A neutral platinum monovacancy (V_{Pt}) (next to 4 Ag and 8 Pt) in Pt3Ag5 [P4/mmm, #123] (simulation box of 32 atoms) was studied in r²SCAN+D3(BJ)-ATM, where its density of states N(E) averaged over approximately EF ± 0.4 eV equals 0.641 states/eV per atom. MgZn2WN4 [I-42m, #121] was studied in DFT (r2SCAN), where its length of lattice vector a equals 4.699 Å and its c equals 8.964 Å. Within r²SCAN+SOC, LaRhP [I41md, #109] is found to have a density of states N(E) averaged over approximately EF ± 0.4 eV of 0.545 states/eV per atom. The (11-20) surface of Nb2GaN [P63/mmc] (7.8 Å film) was studied in HSEsol, where its density of states N(E) averaged over approximately EF ± 0.2 eV equals 0.433 states/eV per atom.